First-principles data

the reaction chd* → cyclo[CH2CHCHCHCHCH]* + H* on Ru(0001) precovered with 3.1 Me-amd per nm², 1.59 nm² cell, Me-amd: N,N'-dimethylacetamidinate, chd: 1,3-cyclohexadiene; harmonic transition-state theory on rev-vdW-DF2 (remark: this method missed its lab check on clean surfaces' barriers; may be too fast, as any rise to the separated fragments isn't counted); log10 k<sub>fwd</sub> (s⁻¹) at 200 °C 4.8; log10 k<sub>fwd</sub> (s⁻¹) at 300 °C 5.7; log10 k<sub>fwd</sub> (s⁻¹) at 400 °C 6.3
the reaction Rh(C2H4)2(acac)* → Rh(C2H4)(acac)* + C2H4* on Rh(111) precovered with 5.7 NH per nm², 1.57 nm² cell, acac: acetylacetonate; harmonic transition-state theory on RPBE//rev-vdW-DF2 (remark: the barrier may be far too high, as the path may not begin at the reactant's lowest pose; DFT didn't follow the whole path; may be too fast, as any rise to the separated fragments isn't counted; the reactant is unbound in this method, so this means little); log10 k<sub>fwd</sub> (s⁻¹) at 200 °C -16.3; log10 k<sub>fwd</sub> (s⁻¹) at 300 °C -11.3; log10 k<sub>fwd</sub> (s⁻¹) at 400 °C -7.7
the reaction cyclo[C(CH)CCCHCH(O)]* → cyclo[C(CH)CCCCH(O)]* + H* on Ir(100); harmonic transition-state theory on RPBE//rev-vdW-DF2; log10 k<sub>fwd</sub> (s⁻¹) at 200 °C 3.4; log10 k<sub>fwd</sub> (s⁻¹) at 300 °C 5.1; log10 k<sub>fwd</sub> (s⁻¹) at 400 °C 6.3; log10 of the reverse rate constant in s⁻¹ at 300 °C, per site at unit coverages 8.3